Simulation summary

compound; space group; case; method; formation enthalpy [eV per atom]
palladium antimonide (Pd4Sb); R-3m; -; r2SCAN; -0.31
sodium molybdenum oxide (NaMoO2); R-3m; -; r2SCAN; -1.82
Pb7Hf3O20; Cmmm; -; r²SCAN+rVV10; -1.84
indium aluminum sulfide (In5Al7S18); P1; -; HSE06; -1.00
Ti-W-Co compound TiW2Co9; R-3m; -; r2SCAN; 0.02
scandium tungsten oxide (Sc5W2O12); C2/m; -; PBE0; -3.12
PdZn7Cu16Si8Te16S16; P2; -; r²SCANh; -0.44
AgGaTeSe; I212121; -; r²SCAN+rVV10; -0.40
titanium rhenium germanide (Ti47ReGe48); Pm; -; r2SCAN; -0.60
Ru5Si3; Pbam; -; r2SCAN; -0.46
barium ytterbium sulfide (BaYbS2); R-3m; -; r²SCAN+rVV10; -2.42
Mg-Ni-Al compound Mg2Ni2Al; I4/mmm; -; r2SCAN; -0.33
Ni11Ge3Se2; I4/mmm; -; r²SCAN+rVV10; -0.27
lanthanum bismuth magnesium oxide (LaBiMg6O9); P-1; -; r2SCAN; -2.77
Be6CsSi9P15; C2/m; -; r²SCAN+rVV10; -0.43
calcium cobalt nitride (Ca7Co8N8); P-4m2; -; r2SCAN; -0.55
Sr19In2Sn19O40; C2; -; HSE06+D3; -2.01
Mn2Na2Si2O7; P21/c; -; r²SCAN+U; -2.58
Ba-Ti-Tc-Bi compound BaTi12Tc10Bi2; P4/mmm; -; r2SCAN; -0.56
Hf12Li24AsN23; P31m; -; r2SCAN; -1.31
Cs2Ta2W9S22; Amm2; -; optB88-vdW; -1.01
barium calcium carbonate (BaCa(CO3)2); P321; -; r2SCAN; -2.44
cesium tantalum phosphide (Cs3TaP8); I4/mcm; -; vdW-DF-cx; -0.36
BaMg2Bi2; P-3m1; -; r²SCAN+rVV10; -0.79
CuAu2Al2; P-3m1; -; LDA; -0.28
Nb2MgAg2O4F6; P21/c; -; r²SCAN+rVV10; -2.73
lithium holmium oxide (LiHoO2); P21/c; -; r2SCAN; -3.21
zirconium tungsten copper carbide (Zr9W3CuC11); Amm2; NM calculation; r2SCAN; -0.66
Cs-Ti-Al-Bi compound CsTi9Al2Bi3; P-3m1; -; r²SCAN+rVV10; -0.33
lithium manganese oxide (Li4Mn7O16); R-3m; -; r²SCAN+U; -1.92
Ti3P-type Nb3Si; P42/n; -; r2SCAN; -0.48
tantalum indium carbide (Ta3In2C2); P-3m1; -; r2SCAN; -0.48